Compound	Space group	measured	Functional	Result
AsB4P3	P-43m, No. 215	-	MGGAC	optical absorption threshold at 10 per micron 4.200 eV; optical reflectance for 589 nm light 24.40 %; 589 nm refractive index 2.953; 589 nm extinction coefficient 0.007; 193 nm refractive index 5.236; 193 nm extinction coefficient 2.464
HgSiO3	R-3c	-	M08-HX	optical absorption threshold at 10 per micron 7.621 eV; optical reflectance for 589 nm light 9.061 %; 589 nm refractive index 1.861; 589 nm extinction coefficient 0.000; 193 nm refractive index 2.073; 193 nm extinction coefficient 0.003
ordered CaPb2Te1.5Se1.5	Pmmm, No. 47	-	DFT (r2SCAN)	optical absorption threshold at 10 per micron 1.991 eV; optical reflectance for 589 nm light 44.58 %; 589 nm refractive index 4.894; 589 nm extinction coefficient 0.764; 193 nm refractive index 0.860; 193 nm extinction coefficient 1.873
Ga2GeMgN4	Pmm2, No. 25	-	DFT (r2SCAN)	optical absorption threshold at 10 per micron 3.812 eV; optical reflectance for 589 nm light 17.29 %; 589 nm refractive index 2.422; 589 nm extinction coefficient 0.056; 193 nm refractive index 2.759; 193 nm extinction coefficient 1.116
Ga3NP2	I-4m2	-	HSEsol	optical absorption threshold at 10 per micron 2.619 eV; optical reflectance for 589 nm light 27.30 %; 589 nm refractive index 3.179; 589 nm extinction coefficient 0.167; 193 nm refractive index 2.536; 193 nm extinction coefficient 2.891
PbHfO3	R-3c	-	hybrid DFT (HSE06)	optical absorption threshold at 10 per micron 4.449 eV; optical reflectance for 589 nm light 15.65 %; 589 nm refractive index 2.309; 589 nm extinction coefficient 0.000; 193 nm refractive index 3.040; 193 nm extinction coefficient 1.217
BaS3Sn	Pnma, No. 62	-	mBEEF	optical absorption threshold at 10 per micron 2.905 eV; optical reflectance for 589 nm light 21.49 %; 589 nm refractive index 2.713; 589 nm extinction coefficient 0.187; 193 nm refractive index 2.207; 193 nm extinction coefficient 2.217
Ge5Mo3Si	C2, No. 5	-	hybrid DFT (HSE06)	optical absorption threshold at 10 per micron 1.230 eV; optical reflectance for 589 nm light 56.24 %; 589 nm refractive index 5.457; 589 nm extinction coefficient 2.862; 193 nm refractive index 2.708; 193 nm extinction coefficient 3.587
CsKRb2Ca4As4	I4mm	-	DD-RSH-CAM	optical absorption threshold at 10 per micron 2.970 eV; optical reflectance for 589 nm light 19.65 %; 589 nm refractive index 2.593; 589 nm extinction coefficient 0.000; 193 nm refractive index 0.981; 193 nm extinction coefficient 1.563
Ge2Mo3Si4	C2, No. 5	-	HSE03	optical absorption threshold at 10 per micron 1.385 eV; optical reflectance for 589 nm light 55.91 %; 589 nm refractive index 5.766; 589 nm extinction coefficient 2.557; 193 nm refractive index 2.745; 193 nm extinction coefficient 3.692
ordered Zn0.5Cd0.5Se	Pmn21, No. 31	-	AM05	optical absorption threshold at 10 per micron 2.526 eV; 193 nm refractive index 2.101; 193 nm extinction coefficient 1.908
Ba3AsPS8	P3m1	-	DFT (r2SCAN)	optical absorption threshold at 10 per micron 3.518 eV; optical reflectance for 589 nm light 18.30 %; 589 nm refractive index 2.495; 589 nm extinction coefficient 0.013; 193 nm refractive index 2.289; 193 nm extinction coefficient 1.679
ordered Sc0.75Ga0.25N	P-43m, No. 215	-	DFT (PBEsol)	optical absorption threshold at 10 per micron 3.221 eV; optical reflectance for 589 nm light 23.68 %; 589 nm refractive index 2.895; 589 nm extinction coefficient 0.001; 193 nm refractive index 2.062; 193 nm extinction coefficient 1.980
iron(III) tantalate	C2/m, No. 12	-	hybrid DFT (HSE06)	optical absorption threshold at 10 per micron 4.603 eV; optical reflectance for 589 nm light 12.50 %; 589 nm refractive index 2.094; 589 nm extinction coefficient 0.000; 193 nm refractive index 2.175; 193 nm extinction coefficient 0.792
ordered ZnS0.25Se0.75	Cm, No. 8	-	LC-ωPBE	optical absorption threshold at 10 per micron 7.725 eV; optical reflectance for 589 nm light 11.58 %; 589 nm refractive index 2.031; 589 nm extinction coefficient 0.000; 193 nm refractive index 2.342; 193 nm extinction coefficient 0.000
Mg2Pb3S2Se3	Imm2, No. 44	-	DFT (PBEsol)	optical absorption threshold at 10 per micron 1.829 eV; optical reflectance for 589 nm light 46.36 %; 589 nm refractive index 5.050; 589 nm extinction coefficient 1.028; 193 nm refractive index 1.676; 193 nm extinction coefficient 1.884
ScVO4	Cmcm	-	hybrid DFT (HSE06)	optical absorption threshold at 10 per micron 5.352 eV; optical reflectance for 589 nm light 11.29 %; 589 nm refractive index 2.012; 589 nm extinction coefficient 0.000; 193 nm refractive index 2.159; 193 nm extinction coefficient 1.142
Cd2HgS3	Imm2	-	hybrid DFT (HSE06)	optical absorption threshold at 10 per micron 2.771 eV; 589 nm extinction coefficient 0.294; 193 nm refractive index 2.655; 193 nm extinction coefficient 1.421
B1 lead sulphide	-	refractive index 4.19 (at 6000 nm)	DFT (PBEsol)	optical absorption threshold at 10 per micron 0.694 eV; optical reflectance for 589 nm light 51.33 %; 589 nm refractive index 5.379; 589 nm extinction coefficient 1.874; 193 nm refractive index 1.127; 193 nm extinction coefficient 1.668
Mg3SnSTeSe2	Cm	-	mBJ	optical absorption threshold at 10 per micron 2.259 eV; optical reflectance for 589 nm light 33.53 %; 589 nm refractive index 3.748; 589 nm extinction coefficient 0.118; 193 nm refractive index 1.920; 193 nm extinction coefficient 1.819
BaIn2O4	P21/m, No. 11	-	DFT (PBEsol)	optical absorption threshold at 10 per micron 3.396 eV; optical reflectance for 589 nm light 14.35 %; 589 nm refractive index 2.219; 589 nm extinction coefficient 0.000; 193 nm refractive index 2.371; 193 nm extinction coefficient 0.826
NaSbSe2	C2/m, No. 12	-	CAM-B3LYP	optical absorption threshold at 10 per micron 4.229 eV; optical reflectance for 589 nm light 23.23 %; 589 nm refractive index 2.861; 589 nm extinction coefficient 0.000; 193 nm refractive index 2.703; 193 nm extinction coefficient 3.280
O16SeSr2TeV4	C2/m, No. 12	-	hybrid DFT (HSE06)	optical absorption threshold at 10 per micron 3.078 eV; optical reflectance for 589 nm light 16.60 %; 589 nm refractive index 2.375; 589 nm extinction coefficient 0.000; 193 nm refractive index 2.272; 193 nm extinction coefficient 1.018
ordered FeSi4As1.5P2.5	P1, No. 1	-	DFT (PBEsol)	optical absorption threshold at 10 per micron 1.729 eV; optical reflectance for 589 nm light 48.82 %; 589 nm refractive index 5.367; 589 nm extinction coefficient 1.188; 193 nm refractive index 1.243; 193 nm extinction coefficient 3.011